compound  space group  case  method  remark  result
ordered Hf0.5Zr0.5O2  Pc  defect pair of the oxygen self-interstitial and substitutional tungsten on the hafnium site, polar orthorhombic phase, alternating Hf/Zr (001) layers, charge state +1, S = 1/2, approximately C1 symmetry  DD-PBE0 on HSE06 geometries  this charge is never the stable one  spin population summed over all Hf atoms 0.00 electrons; spin population summed over all O atoms 1.03 electrons; spin population summed over all W atoms -0.03 electrons; spin population summed over all Zr atoms 0.00 electrons
m-HfO2  -  substitutional vanadium on the hafnium site, q = 0, S = 1/2, approximately C1 symmetry  hybrid DFT (HSE06)  -  spin population summed over all Hf atoms 0.01 electrons; spin population summed over all O atoms -0.03 electrons; spin population summed over all V atoms 1.02 electrons